DFT results

amorphous SiO2 surface at a coverage of 4.1 Si-CH3 groups per nm², O atom (bonded to H, and to Si of the surface) of intact adsorbed OH, adsorbed at a surface density of 0.69 × 10¹⁴ per cm² by PBEsol ΔSCF on r2SCAN+rVV10 geometries (remark: not checked against measurements; one small patch, and a learned potential made the glass; at best metastable, as a reacted form is lower; a bond of the surface opens) -> O 1s core-level shift with respect to O bound to 2 H atoms in gaseous H2O -2.55 eV
AlN, layered hexagonal, buckling suppressed by constraint, cation-site dopants Mg (16.7%) and Zr (16.7%), pinned to the wurtzite polymorph's (0001) surface mesh, biaxial in-plane strain of +2%, cation disorder from a single Al32Mg8Zr8N48 SQS by PBEsol (remark: not checked against measurements) -> a-axis lattice parameter 3.316 Å, c 4.429 Å
otherwise H-saturated Si(111) surface, band of the antisymmetric deformation of GeH3 bonded to Si (4 modes per cell) at the reacting site after the step Ge2H6(g) → GeH3* + GeH3* (at two neighbouring top atoms (bare Si and bare Si)), A_cell = 1.2 nm² by rev-vdW-DF2 (remark: the product may have lower forms) -> intensity-weighted mean harmonic frequency 847 cm-1
single Co adatom on bare rutile TiO2(110) by r2SCAN+rVV10 (remark: may depend on the cell and k-mesh; depends on the slab's thickness) -> nearest-neighbour distance to O at the saddle point for the most facile hop 1.87 Å, hTS of the easiest hop (zero at the clean surface's outermost atom) 0.57 Å, q_Bader(TS), lowest-barrier hop 0.87 e, adatom spin moment magnitude (Hirshfeld) at the lowest-barrier hopping saddle point 1.99 Bohr magnetons
the reaction CH3CH2I* → CH2CH2I* + H* on Ru(0001) precovered with 1.9 (MeCp) per nm², 1.59 nm² cell by harmonic transition-state theory on rev-vdW-DF2 (remark: this method missed its lab check on clean surfaces' barriers; any barrier to entering the layer is left out; the saddle is mainly another motion than the bond's breaking; further bonds break past the saddle) -> common logarithm of the reaction probability per surface collision from the gas phase at 300 °C, layer blocking not included 0.0
bare monoclinic ZrO2(001), surface Zr atom (bonded to 6 O, and to O of the adsorbate; 1.1 Å below the adsorbate-free surface's top heavy atom) beside reacted MeOH (split into CH3O (on Zr) and H (on O)), coverage 0.93 per nm² by PBEsol ΔSCF on r2SCAN+rVV10 geometries (remark: its lab check passed, but had no case like this; the surface is metastable, as it has a lower form; its calibration, in a metal, may not carry over; other products may be lower; less sure for a transition metal in a compound) -> Zr 3d5/2 binding energy (referenced to the vacuum level of the adsorbate-free surface, calibrated to one measured line) 187.22 eV
bare (111)-oriented iridium surface, ordered monolayer of the amine C4H11N (R-NH2 → RNH2*, R = butyl), 2-molecule cell, 4.49 molecules/nm² by BEEF-vdW on rev-vdW-DF2 geometries (remark: this kind of calculation missed its lab check; such changes were mostly too negative) -> work function shift relative to the uncoated surface -3.28 eV
interstitial W in a-SiCN:H with 39 at.% H, midgap Fermi level by r²SCAN (remark: not checked against measurements; the glass is a bond-switching model; no lower charge was tried) -> thermodynamically stable charge state 0.00 e
surface reaction Zn(C2H5)2(ads) + WCl5(ads) → Zn(C2H5)2Cl(ads) + WCl4(ads) on W(110) by harmonic transition-state theory on RPBE//rev-vdW-DF2 (remark: only an estimate, as no saddle converged) -> log10(kf/s⁻¹) at 200 °C, per site at unit coverages 5.6, log10(kf/s⁻¹) at 300 °C, per site at unit coverages 6.7, log10(kf/s⁻¹) at 400 °C, per site at unit coverages 7.5
4H-silicon carbide (P63mc, #186), Hg_Si defect, 4H polytype, charge -1, spin 1/2, on the hexagonal site of Si, about C1 symmetry, nucleus: C with 3 Si at 1.82 to 1.85 Å and 1 Hg at 2.17 Å, 3.51 Å from the atom with the most spin by r2SCAN on HSE06 geometries (remark: in a test radical the isotropic part was over 25% off the all-electron value) -> ¹³C Fermi contact term a 26.5 MHz, b(¹³C) (where A∥ = a + 2b) 18.6 MHz
wurtzite GaN (P63mc), Ru on Ga's site, charge 0, spin 1/2, about Cs symmetry, nucleus: Ga with 4 N at 1.94 to 1.96 Å, 3.11 Å from the atom with the most spin, mean of 2 alike by PBEsol on HSE06 geometries -> ⁶⁹Ga quadrupolar coupling constant CQ -4.58 MHz, spin-up minus spin-down electron count in the atom's Voronoi cell 0.001 electrons
the reaction AlH(CH3)2* → Al(CH3)2* + H* on Al-terminated RuAl(100) precovered with 16.7 O per nm², 1.07 nm² cell by harmonic transition-state theory on optB88-vdW//rev-vdW-DF2 (remark: the same calculation in rev-vdW-DF2 missed its lab check on clean surfaces' barriers; the surface itself rearranges; the layer rearranges into a lower form than its reference; an adsorbed state may be short-lived; the layer has a lower arrangement that the search missed; only an estimate, as no saddle converged; may be too fast, as any rise to the separated fragments isn't counted) -> log10 of the reverse reaction rate per site in s⁻¹ at unit coverages and 300 °C -3.3
gaseous MoCl5(NHtBu), name: (tert-butylamido)pentachloromolybdenum by PBE0-D3(BJ)//ωB97X-D3(BJ) (remark: not checked against measurements; the neutral has a lower form; this method's vertical and adiabatic electronic energies are in an impossible order, so at least one is poor) -> adiabatic electron affinity EA_ad (anion fragments into a weakly bound complex) 4.91 eV
Ga3AlP4 (P-43m, #215), C_Ga defect, chemically ordered alloy by DD-RSH-CAM (remark: this method missed its lab check) -> transition level (+/−) above Ev 1.64 eV, transition level (+/−) below Ec 0.74 eV
amorphous In-Ga-Zn-O (In:Ga:Zn = 1:1:4), O atom (bonded to 1 Ga and 2 Zn; 3.42 Å from the defect) at an O vacancy (charge +2; the missing O was bonded to 1 In, 1 Ga and 2 Zn; nearest metals Zn at 2.1 Å, Zn at 2.3 Å, Ga at 2.3 Å, In at 2.6 Å and Ga at 2.9 Å) by LAK on r2SCAN geometries (remark: such values missed their lab check; a learned potential made the glass) -> ¹⁷O quadrupole coupling C_Q (eQV_zz/h) 4.47 MHz
monoclinic hafnium oxide, N_O-Sr_Hf, charge -1, on the O site with 3 Hf at 2.04 to 2.14 Å, atom: Sr with 6 O at 2.27 to 2.64 Å and 1 N at 2.68 Å, part of the defect by HSE06 ΔSCF on r2SCAN geometries (remark: such values missed their lab check, which had only other elements) -> Sr 3d XPS chemical shift vs. Sr on the Hf site (q = -2) 1.35 eV
the reaction CH2CH2I* → CH2CHI* + H* on Pt(111) by r2SCAN+rVV10//rev-vdW-DF2 (remark: the same calculation in rev-vdW-DF2 missed its lab check) -> transition-state energy relative to the adsorbed reactant 0.94 eV
zirconium monosilicide (Cmcm, #63), C_i-V_Zr by r2SCAN + defect scattering theory (remark: not checked against measurements) -> Δρ0,avg/c in the dilute limit 83.5 μΩ cm per at.%, dρ_0,a/dc (c → 0) 101 μΩ cm per at.%, b-axis residual resistivity per atomic percent in the dilute limit 87.1 μΩ cm per at.%, dilute-limit defect resistivity per at.% for current along c 62.6 μΩ cm per at.%
formation of RhHBrCl3 from RhCl3 and HBr by gas-phase oxidative addition by PBE0-D3(BJ)//ωB97X-D3(BJ) (remark: the same calculation in ωB97M-V missed its lab check on transition metals' reaction enthalpies; a ground state's spin is unsure; a species has a lower, rearranged form) -> enthalpy change from reactants to products at 298 K 5.3 kJ mol⁻¹
diamond (carbon), Al_C-Mg_C, charge 0, spin 1/2, about Cs symmetry, nucleus: C with 4 C at 1.53 to 1.55 Å, 2.43 Å from the atom with the most spin, mean of 2 alike by r2SCAN on HSE06 geometries -> spin-up minus spin-down electron count in the atom's Voronoi cell 0.019 electrons
V-for-Cu substitution in amorphous Cu50Ta50, averaged over sites by r²SCAN (remark: not checked against measurements; a learned potential made the glass; only 1 site gave a value; sites were chosen for an easy hop of the host's atom) -> Eb(solute–V_Cu), neighbouring pair, positive for attraction -0.13 eV, vacancy exchange barrier with a neighboring Cu vacancy 1.02 eV
pristine rutile SnO2(110) after adsorption of 7.0 HF/nm², A = 1.29 nm² per surface cell by r2SCAN+rVV10 (remark: sensitive to the slab's thickness) -> total number of ruptured back bonds in the cell 0
amorphous In-Ga-Zn-O (In:Ga:Zn = 1:2:1), O atom (bonded to 3 Ga; 3.26 Å from the defect) at interstitial H (charge +1; as a hydroxyl; nearest metals Ga at 2.5 Å, Zn at 2.5 Å, Zn at 2.6 Å, In at 2.8 Å and Ga at 3.0 Å) by HSE06 on r2SCAN geometries (remark: such values missed their lab check; a learned potential made the glass) -> ¹⁷O quadrupole coupling C_Q (eQV_zz/h) 6.55 MHz
α-AlF3(01-12) at its sixfold site, reaction Al* + 3 F* + 2 Al(CH3)3(g) → Al vacancy + 3 AlF(CH3)2(g) at a top Al atom (originally bonded to 6 F), 1.92 nm² cell by RPBE//r2SCAN+rVV10 (remark: r2SCAN+rVV10 missed its lab check on which materials etch) -> overall reaction energy per removed atom 2.75 eV
c-ZnS:Al (F-43m) with Al_Zn on 6.25% of Zn sites, 1.6×10²¹ cm⁻³, periodic neutral impurities, r2SCAN lattice of the undoped host, spin-orbit coupling neglected by HSE06 on r2SCAN geometries (remark: this method missed its lab check; the Fermi level is uncertain; the sampled k-points may miss some valleys) -> Fermi level position with respect to the valence band edge (EF − Ev) 4.488 eV, shift of the absorption edge to higher energy 1.281 eV
HfZrO4 (P-1), interstitial Pt, an ordered alloy, with the pure elements as reservoirs by HSE06 (remark: a lower state may be missing; a hybrid suits this metal reservoir poorly; not checked against measurements) -> defect formation enthalpy with the Fermi energy at midgap 3.71 eV, preferred defect charge q with the electron chemical potential at mid-gap 2 e, defect formation energy of the +4 charge state for EF at the valence band edge -3.39 eV, defect formation energy of the +2 charge state for EF at the valence band edge -1.74 eV, defect formation energy of the 0 charge state for EF at the valence band edge 5.13 eV, defect formation energy of the -2 charge state for EF at the valence band edge 13.85 eV
wurtzite AlN (P63mc), B on Al's site next to Mg on Al's site, charge +1, spin 1, about Cs symmetry, nucleus: Al with 4 N at 1.87 to 1.91 Å, 5.88 Å from the atom with the most spin, mean of 2 alike by r2SCAN on HSE06 geometries -> aluminum-27 nuclear quadrupole coupling eQV_zz/h 4.80 MHz, spin-up minus spin-down electron count in the atom's Voronoi cell -0.005 electrons
Pt2Al3 (P-3m1, #164), N at a vacancy of Pt near Pt on Al's site, replacing one 1a Al atom by RPBE + defect scattering theory (remark: not checked against measurements) -> Δρ0,avg/c in the dilute limit 57.1 μΩ cm per at.%
gas-phase dissociative electron attachment e⁻ + La(NMe2)3 → La(NMe2)2 + NMe2⁻ by ωB97M-V//ωB97X-D3(BJ) (remark: not checked against measurements) -> thermochemical threshold Eth(0 K) 3.00 eV
bilayer of a-Al2O3 on top of a-InGaZn4O7, O vacancy with 2 N in place of 2 O beside it (charge 0; 0.7 Å into the amorphous Al2O3 from the interface; nearest its centre are N at 1.0 Å, Al at 1.3 Å and Al at 1.7 Å) in a stack by PBEsol on HSE06 geometries (remark: atoms' shifts narrowly missed their lab check; one small model of the interface; includes a wider rearrangement of the stack; atoms move off their sites) -> initial-state contribution to the defect-induced O 1s binding-energy shift of an atom 4.6 Å from the defect's center 0.57 eV
amorphous Y2O3, one triplet O2 molecule by r2SCAN+rVV10 (remark: not checked against measurements; a learned potential made the glass; the search can miss sites where the gas takes an electron or reacts; for the intact gas, which may also react with the glass; may be too low, as a cell with no path isn't counted; in some cells the gas reacts beyond the saddle, or the gas is partly an ion, which semilocal DFT favours, or some of the gas's spin passes to the glass, or a lower path may be missing, or the top is approximate, as no saddle converged, or counted from a lower form of the glass, or one of the path's saddles is unconfirmed, so the barrier may be too low, or the barrier is only a lower bound for its path) -> overall permeation barrier along the optimal minimum-energy path (MEP) through the glass, referenced to the isolated gas species (3-cell median) 2.50 eV, E_perm incl. ZPE (top of easiest path through the glass vs. free gas, median of 3 cells) 2.56 eV
β-silicon nitride, P_N defect, 6h N site, q = -2, P off-site, no free-carrier scattering, 1×10²⁰ cm⁻³, 300 K, RTA by PBEsol (partly with r2SCAN force constants) + T-matrix and Boltzmann transport (remark: the same calculation in r2SCAN missed its lab check on dopants that give free carriers; the defect's scattering is probably a little low; this method makes the pure crystal's conductivity far too high) -> upper cutoff frequency for 50% of the cumulative phonon thermal conductivity 2.6 THz, MFP below which phonons contribute 50% of the lattice thermal conductivity 340 nm